Computed values

r²SCAN+SOC predicts that AgCa$_{2}$In (No. 225) has a density of electronic states g(E) within roughly 0.2 eV on either side of the Fermi level of 0.609 states/eV per atom and a ⟨v$_{F}$⟩ of 6.513 10⁵ m/s.